Calculations on FeSn2 [I4/mcm] with r2SCAN meta-GGA (remark: not the ground state) yield a lattice parameter along the a axis of 6.623 angstrom, a unit cell dimension c of 5.306 angstrom, a D<sub>calc</sub> of 8.369 g/cm^3, a mean distance to the closest neighbouring atom of 2.762 angstrom and an average distance from Sn to its 15 nearest neighbors of 3.215 angstrom. In experiments on it, a = 6.533, c = 5.323 Å (CuAl2 type).
With r2SCAN meta-GGA, we obtain for magnesium indium aluminum oxide (MgInAlO<sub>4</sub>) [Cm, No. 8] a lattice parameter along the a axis of 10.29 angstrom, a length of lattice vector b of 6.070 angstrom and a unit cell dimension c of 5.997 angstrom.
Calculations on Nb2WMo4 [R3m] with r2SCAN meta-GGA yield a lattice parameter along the a axis of 4.512 angstrom and a unit cell dimension c of 19.36 angstrom.
With HSE06 hybrid DFT, we obtain for BaMg2P2O8 [P-3] a lattice parameter along the a axis of 5.334 angstrom, a unit cell dimension c of 8.084 angstrom, a D<sub>calc</sub> of 3.134 g/cm^3, a mean distance to the closest neighbouring atom of 1.678 angstrom and an average distance from P to its 4 nearest neighbors of 1.532 angstrom.